DFT results

MACE-MPA-0 (machine-learned potential) gives Fe3Co2Ni in P4/mmm a formation energy of -0.01 eV atom⁻¹.

SevenNet-l3i5 (machine-learned potential) predicts that LaYRh6B2 in P4/mmm has a formation energy of -0.75 eV atom⁻¹.